Calculated properties

Ba3In2Sn2 (Pmma); r²SCAN; density 5.41 g/cm³; E_hull (compound itself excluded from the hull) 23 meV atom⁻¹; E_coh 3.23 eV per atom; DOS(E_F) 0.30 per eV per atom
Ba6NiHgSn (Immm); r²SCAN; density 5.27 g/cm³; E_hull (compound itself excluded from the hull) 91 meV atom⁻¹; E_coh 2.60 eV per atom
Na2CoO3 (Cmc2_1); r²SCAN; density 3.03 g/cm³; E_hull (compound itself excluded from the hull) 20 meV atom⁻¹; E_coh 4.02 eV per atom
(NH4)2HPO4 (P21/c); r2SCAN+rVV10; density 1.70 g/cm³; E_hull (compound itself excluded from the hull) -4 meV atom⁻¹; E_coh 3.94 eV per atom [lab value: density 1619 kg/m³ (293 K)]
Fe4NiAl8 (I4/mmm); r²SCAN; density 5.17 g/cm³; E_hull (compound itself excluded from the hull) 16 meV atom⁻¹; E_coh 4.31 eV per atom; DOS(E_F) 0.14 per eV per atom
Sr3Cr2Re2O12 (P-4m2); r²SCAN; density 6.73 g/cm³; E_hull (compound itself excluded from the hull) 20 meV atom⁻¹; E_coh 5.72 eV per atom; DOS(E_F) 0.22 per eV per atom
γ-manganese monosulfide; r²SCAN; density 3.38 g/cm³; E_hull (compound itself excluded from the hull) -96 meV atom⁻¹; E_coh 4.21 eV per atom [lab value: density 3.26 g/cm³ (γ, red, hexagonal); MnS (phase not stated): cohesive energy 185 kcal/mol (four-coordinate structure)]
SmMgCu (P-62m); r²SCAN; density 5.97 g/cm³; E_hull (compound itself excluded from the hull) 8 meV atom⁻¹; DOS(E_F) 0.84 per eV per atom